MoTe$_2$ doped to 10^20.35 cm⁻³ with niobium, grown at 800 °C in 10^−4 bar of hydrogen with the anion chemical potential a fraction 0.6 of the way from the anion-poor to the anion-rich limit, and subsequently annealed at 675 °C | Our DFT code (r2SCAN) | log₁₀ of the hole density in cm⁻³: 20.35 | thermal ionisation energy of the acceptor: 0.0649 eV | log₁₀(solubility/cm⁻³): 21.07 | chemical-potential supersaturation: -0.329 eV
4H-SiC, doped with 10^18.7 cm⁻³ Al, grown at 1600 °C with anion share 1 | VASP (PBEsol with hybrid band edges) | log₁₀ of the hole density in cm⁻³: 16.39 | thermal ionisation energy of the acceptor: 0.354 eV | log10(compensating charge concentration [cm^-3]): 14.7 | chemical-potential supersaturation: -0.497 eV
WSe$_2$ with 10^20.7 niobium dopant atoms per cubic centimetre, synthesized at 1100 °C with the anion share set to 0.6 | Our DFT code (r2SCAN) | log₁₀ of the hole density in cm⁻³: 20.70 | thermal ionisation energy of the acceptor: 0.0823 eV | log₁₀(solubility/cm⁻³): 21.08 | chemical-potential supersaturation: -0.265 eV
Ge, doped with 10^20.06 cm⁻³ Ga, grown at 900 °C | VASP (PBEsol) | log₁₀ of the hole density in cm⁻³: 20.06 | log₁₀(solubility/cm⁻³): 20.96
CuI with 20% CuBr, doped with 10^16.5 cm⁻³ Zn, grown at 350 °C with anion share 0.81 | VASP (PBEsol with hybrid band edges) | log₁₀ of the hole density in cm⁻³: 18.93 | thermal ionisation energy of the acceptor: 0.167 eV | log10(compensating charge concentration [cm^-3]): 18.41
SnS with 10^20 sodium dopant atoms per cubic centimetre, synthesized at 700 °C with the anion share set to 0.7 | Our DFT code (r2SCAN) | log₁₀ of the hole density in cm⁻³: 20.34 | log10(compensating charge concentration [cm^-3]): 15.89
GaSe co-doped with 10^16.6 cm⁻³ Cd and 10^16 cm⁻³ O and grown at 575 °C with an anion share of 1 | Our DFT code (r2SCAN) | log₁₀ of the hole density in cm⁻³: 16.44 | chemical-potential supersaturation: -0.00538 eV
Li-doped (10^16 cm⁻³) CuI alloyed with 30% CuBr and grown at 225 °C with an anion share of 0.7 | VASP (PBEsol with hybrid band edges) | log₁₀ of the hole density in cm⁻³: 18.21
GaSb, doped with 10^19.3 cm⁻³ Zn, grown at 600 °C with anion share 0.5 | Our DFT code (r2SCAN) | log₁₀ of the hole density in cm⁻³: 19.31 | thermal ionisation energy of the acceptor: 0.0106 eV | chemical-potential supersaturation: -0.695 eV
GaP, doped with 10^17.5 cm⁻³ Be, grown at 1000 °C with anion share 0.7 and 10^−2 bar of hydrogen | HSE (33% exact exchange) defect energies in mass action | log₁₀ of the hole density in cm⁻³: 17.45 | chemical-potential supersaturation: -0.729 eV
GaAs with 10^18.1 zinc dopant atoms per cubic centimetre, synthesized at 675 °C with the anion share set to 0.5 | Our DFT code (r2SCAN) | log₁₀ of the hole density in cm⁻³: 18.04 | chemical-potential supersaturation: -0.956 eV
CuI with 10^15 lithium dopant atoms per cubic centimetre, synthesized at 290 °C with the anion share set to 1 | VASP (PBEsol with hybrid band edges) | log₁₀ of the hole density in cm⁻³: 19.31 | log10(compensating charge concentration [cm^-3]): 17.29
600 °C-grown Si with 10^20.11/cm³ Ga doping | VASP (PBEsol with hybrid band edges) | log₁₀ of the hole density in cm⁻³: 20.09 | log10(compensating charge concentration [cm^-3]): 18.29
SnO with 10^19.6 lithium dopant atoms per cubic centimetre, synthesized at 680 °C with the anion share set to 1 | HSE (33% exact exchange) defect energies in mass action | log₁₀ of the hole density in cm⁻³: 19.47 | log10(compensating charge concentration [cm^-3]): 15 | chemical-potential supersaturation: -0.0281 eV
AlSb, doped with 10^18 cm⁻³ Mg, grown at 800 °C with anion share 0.5 | VASP (PBEsol with hybrid band edges) | log₁₀ of the hole density in cm⁻³: 17.91 | log₁₀(solubility/cm⁻³): 19.18 | chemical-potential supersaturation: -0.461 eV
GaSb with 10^20.3 beryllium dopant atoms per cubic centimetre, synthesized at 600 °C with the anion share set to 0.8 | Our DFT code (r2SCAN) | log₁₀ of the hole density in cm⁻³: 20.30 | thermal ionisation energy of the acceptor: 0.00997 eV | log₁₀(solubility/cm⁻³): 20.51 | chemical-potential supersaturation: -0.145 eV
400 °C-annealed GaAs with an AlAs content of 35% and zinc doping of 10^16.4 cm⁻³ (growth conditions: 675 °C, anion share 1, 10^−1 bar hydrogen) | Our DFT code (r2SCAN) | log₁₀ of the hole density in cm⁻³: 16.35 | thermal ionisation energy of the acceptor: 0.0438 eV | chemical-potential supersaturation: -1.03 eV
Be-doped (10^16.91 cm⁻³) GaAs alloyed with 10% GaP and grown at 800 °C with an anion share of 0.5 | Our DFT code (r2SCAN) | log₁₀ of the hole density in cm⁻³: 16.89 | chemical-potential supersaturation: -1.35 eV
400 °C-annealed InAs with a GaAs content of 47% and zinc doping of 10^19.3 cm⁻³ (growth conditions: 800 °C, anion share 0.9, 10^−1 bar hydrogen) | VASP (PBEsol with hybrid band edges) | log₁₀ of the hole density in cm⁻³: 19.28 | thermal ionisation energy of the acceptor: 0.0190 eV | chemical-potential supersaturation: -0.273 eV
MoS2 with 10% WS2, doped with 10^20.7 cm⁻³ Ta, grown at 1100 °C with anion share 0.75 and 10^−2 bar of hydrogen, annealed at 500 °C | HSE06 defect energies with mass action (remark: hydrogen from H2 or its compound with the anion, whichever gives it the lower chemical potential) | log₁₀ of the hole density in cm⁻³: 20.70 | log₁₀(solubility/cm⁻³): 20.78 | chemical-potential supersaturation: -0.0591 eV
Zn-doped (10^20.5 cm⁻³) GaAs alloyed with 38% AlAs and grown at 900 °C with an anion share of 0.7 | Our DFT code (r2SCAN) | log₁₀ of the hole density in cm⁻³: 20.50 | thermal ionisation energy of the acceptor: 0.0457 eV | chemical-potential supersaturation: -0.0434 eV
WS2, doped with 10^20.5 cm⁻³ Ta, grown at 1100 °C with anion share 0.6 | Our DFT code (r2SCAN) | log₁₀ of the hole density in cm⁻³: 20.50 | log₁₀(solubility/cm⁻³): 20.82 | chemical-potential supersaturation: -0.237 eV
SnO with 10^18.21 thallium dopant atoms per cubic centimetre, synthesized at 550 °C with the anion share set to 1 | VASP (PBEsol) | log₁₀ of the hole density in cm⁻³: 19.35 | log10(compensating charge concentration [cm^-3]): 12.49 | log₁₀(solubility/cm⁻³): 19.73 | chemical-potential supersaturation: -0.323 eV
CuAlS2, doped with 10^16 cm⁻³ Zn, grown at 950 °C with anion share 1 and copper share 1 and 10^−2 bar of hydrogen, annealed at 400 °C | VASP (PBEsol) (remark: hydrogen from H2 or its compound with the anion, whichever gives it the lower chemical potential) | log₁₀ of the hole density in cm⁻³: 20.82 | log10(compensating charge concentration [cm^-3]): 16.88 | log₁₀(solubility/cm⁻³): 21.17 | chemical-potential supersaturation: -1.29 eV